First-principles data

r²SCAN shifted to the HSE06 gap gives HfAc3Rb3O8 (space group No. 166) a no(589 nm) of 1.88 and a RI at 589 nm (along c) of 1.78. r²SCAN+rVV10 shifted to the HSE06 gap predicts that C6H7NO2 (space group No. 2) has a refractive index at 589 nm nearly normal to the ac plane of 1.54, a principal refractive index at 589 nm (14° from a) of 1.84 and an index of refraction at 589 nm for light polarized 9° from the c-axis of 1.85. r²SCAN+U shifted to the HSE06 gap gives PtMnSbO6 (space group No. 15) a refractive index along the a axis at 589 nm of 2.58, a nb(589 nm) of 2.99 and a refractive index along c* at a wavelength of 589 nm of 3.56. r²SCAN+rVV10 shifted to the HSE06 gap predicts that Bi2TeI (space group No. 166) has a no(589 nm) of 4.34 and a RI at 589 nm (along c) of 3.78. r²SCAN+rVV10 shifted to the HSE06 gap predicts that C8H11BF4N6O2 (space group No. 2) has a principal refractive index at 589 nm (43° from a) of 1.46, a real part of the refractive index at 589 nm with the electric field 63° off the b axis of 1.76 and a real part of the refractive index at 589 nm with the electric field 27° off the b axis of 1.97. r²SCAN+rVV10 shifted to the HSE06 gap gives Sr3P2S8 (space group No. 167) a no(589 nm) of 2.16 and a RI at 589 nm (along c) of 2.14. r²SCAN shifted to the HSE06 gap predicts that Ag3Na2KP2 (space group No. 166) has a no(589 nm) of 3.83 and a RI at 589 nm (along c) of 3.28. r²SCAN shifted to the HSE06 gap predicts that HgRb2O2 (space group No. 139) has a no(589 nm) of 1.70 and a RI at 589 nm (along c) of 2.08. r²SCAN+rVV10 shifted to the HSE06 gap gives MnSbS2Br (space group No. 12) an index of refraction at 589 nm for light polarized 29° from the c-axis of 2.81, a principal refractive index at 589 nm (31° from a) of 3.22 and a refractive index at 589 nm nearly normal to the ac plane of 3.27. r²SCAN shifted to the HSE06 gap gives Ba2Ta6O21Te2 (space group No. 12) a RI at 589 nm (along c) of 2.03, a RI (589 nm, ⊥ bc plane) of 2.11 and a nb(589 nm) of 2.13. r²SCAN+rVV10 shifted to the HSE06 gap predicts that HoInSnCl6 (space group P312) has a no(589 nm) of 2.04 and a RI at 589 nm (along c) of 1.98. r²SCAN+rVV10 shifted to the HSE06 gap gives AcSI (space group R-3m) a no(589 nm) of 2.20 and a RI at 589 nm (along c) of 2.15.